Computed values

Compound  Symmetry  Case  Theory  Result
PbBi$_2$S$_4$  R$\bar{3}$m, no. 166  -  HLE17  calculated band gap 1.43 eV
Si7C  Pmm2  -2.4% uniaxial strain along [100]  LAK  energy relative to the unstrained cell 6.763 meV/atom; uniaxial stress, positive in tension -5.042 GPa